DFT results

OH-terminated amorphous HfO2 (6.7 OH nm⁻²), reaction ZnEt2 → ZnEt* + Et* (ZnEt2 = diethylzinc), 1.19 nm² periodic slab model; rev-vdW-DF2//r²SCAN+rVV10 (remark: not checked against measurements; one patch of a glass that a learned potential made); reaction energy (from the separated reactants to the adsorbed products, with the surface annealed) -0.30 eV
bare TiN(100), reaction Mo(CO)6 → Mo(CO)5* + CO* at a full inhibitor layer of hexanethiol (bound by HexSH → C6H13S* + ½ H2; 5.6 per nm²), less one molecule per cell,, 1.78 nm² cell, gas at 10 Pa; transition-state theory on rev-vdW-DF2//r²SCAN+rVV10 (remark: not checked against measurements; from a constrained structure, not a true saddle; with estimated vibrations); log10 of the rate constant of the reaction from the adsorbed state in s⁻¹ (250 °C) -54.3
pristine W(110), reaction [C6H6N]* + Ta(NMe2)5 → NMe2* + [C6H6N]Ta(NMe2)4* (Ta(NMe2)5 = pentakis(dimethylamido)tantalum) at a full inhibitor layer of aniline (bound by aniline → C6H6N* + ½ H2; 2.7 per nm²), less one molecule per cell,, 1.48 nm² surface unit cell, gas-phase pressure of 10 Pa; transition-state theory on r²SCAN+rVV10 (remark: not checked against measurements; from a constrained structure, not a true saddle; with estimated vibrations); log10 of the net rate per site in s⁻¹, ignoring competing reactions (150 °C) -15.5; log10 of the net rate per site in s⁻¹, ignoring competing reactions (250 °C) -13.8; log10 of the net rate per site in s⁻¹, ignoring competing reactions (350 °C) -12.6
H-capped germanium (100)-(2×1) surface, one H on each atom of the dimers, Mo(CO)6 adsorbed, 1.28 nm² periodic slab model; r²SCAN+rVV10; shortest distance from the molecule's C to the surface's H 2.73 Å
pristine Ru(0001), reaction Hf(NMe2)4 → Hf(NMe2)3* + NMe2* (Hf(NMe2)4 = tetrakis(dimethylamido)hafnium) at a full inhibitor layer of phenol (bound by phenol → C6H5O* + ½ H2; 2.5 per nm²), less one molecule per cell,, 1.57 nm² surface unit cell, gas-phase pressure of 10 Pa; transition-state theory on rev-vdW-DF2//r²SCAN+rVV10 (remark: not checked against measurements; the inhibitors move aside, over an unknown barrier; with estimated vibrations); log10 of the rate constant of the reaction from the adsorbed state in s⁻¹ (250 °C) 1.1
wurtzite-structure (B4) CoO(0001) with 5.7 bridging OH per nm², standing in for the native oxide of cobalt, reaction MoO2Cl2 → MoO2Cl2* (between the inhibitors) at a full inhibitor layer of 3-hexyne (bound by hexyne + H* → C6H11*; 2.8 per nm²), less one molecule per cell,, 1.40 nm² periodic slab model; optB88-vdW//r²SCAN+rVV10 (remark: not checked against measurements; a lower path may exist; a surface atom is drawn up, over an unknown barrier; the reference layer relaxed to a lower form; the top may be a constrained point on the way into the layer; this method nearly closes the oxide's gap); transition-state energy (relative to the separated reactants) -0.27 eV; activation barrier (from the adsorbed state) 1.93 eV
hydroxyl-covered hexagonal La2O3(0001) (OH coverage 10.0 nm⁻²), reaction O-H* + RuO4 → O-RuO3(OH)*, 1.20 nm² surface unit cell, gas-phase pressure of 10 Pa; transition-state theory on HSE06-D3(BJ)//r²SCAN+rVV10 (remark: r2SCAN+rVV10 missed its lab check on sticking probabilities; an electron probably moves on adsorption; its electronic state is in doubt; the slab has a lower form; the surface has many forms, and lower ones may exist; with estimated vibrations); log10 of the rate constant of the reaction from the adsorbed state in s⁻¹ (250 °C) 5.4
Cu2O(100) with 5.6 bridging OH per nm² (a model of copper's native oxide), reaction Si(nPr)(OMe)3 → Si(nPr)(OMe)2* + OMe* (with one of the surface's OH pulled off it and onto the Si in the product's settled form, so that the unit has no bond to the surface; Si(nPr)(OMe)3 = trimethoxy(propyl)silane), 1.43 nm² cell; optB88-vdW//r²SCAN+rVV10 (remark: not checked against measurements; a product has no bond to the surface, and might desorb); reaction energy (from the separated reactants to the adsorbed products, with the surface annealed) -1.29 eV
methylated a-SiO2 (SiOCH model) with 2.8 Si-CH3 and 1.4 OH per nm², bis(N,N'-diisopropylacetamidinato)manganese adsorbed on a full inhibitor layer of (dimethylamino)trimethylsilane (bound by SiMe3(NMe2) + H* → SiC3H9* + C2H7N; 0.7 per nm²), 1.45 nm² periodic slab model; optB88-vdW//r²SCAN+rVV10 (remark: not checked against measurements; one patch of a glass that a learned potential made; the slab may have a lower form); molecular adsorption energy (negative if bound) -1.41 eV
Si(100)-(2×1), with one H on each dimer atom, carrying the product of Ru(chd)(CO)3 → Ru(chd)(CO)2* + CO, reaction RuH(chd)(CO)2* + H2 → RuH(chd)(CO)(H2)* + CO, 1.18 nm² cell, gas at 10 Pa; transition-state theory on rev-vdW-DF2//r²SCAN+rVV10 (remark: not checked against measurements; an unconfirmed saddle; other bonds change too; the saddle may be that of another motion; with estimated vibrations); log10 of the net rate per site in s⁻¹, ignoring competing reactions (150 °C) -20.3; log10 of the net rate per site in s⁻¹, ignoring competing reactions (250 °C) -16.0; log10 of the net rate per site in s⁻¹, ignoring competing reactions (350 °C) -13.0; log10 of the net rate per site in s⁻¹, ignoring competing reactions (450 °C) -10.9
pristine Mo(110), triisobutylaluminium adsorbed on a full inhibitor layer of butanethiol (bound by BuSH → C4H9S* + ½ H2; 5.9 per nm²), 1.54 nm² periodic slab model; r²SCAN+rVV10; shortest distance from the molecule's Al to an inhibitor's H 2.73 Å; height of the precursor's Al above the undisturbed layer's top heavy atom 2.9 Å; net Bader charge of the adsorbed molecule 0.01 e
pristine Rh(111), reaction MoO2Cl2 → MoO2Cl* + Cl*, 0.99 nm² surface unit cell, gas-phase pressure of 10 Pa; transition-state theory on rev-vdW-DF2//r²SCAN+rVV10 (remark: this method missed its lab check on sticking probabilities; an upper limit; its electronic state is in doubt; no saddle was found; r2SCAN+rVV10's magnetism here may be an artefact); log10 of the reaction probability per collision (250 °C) 0.0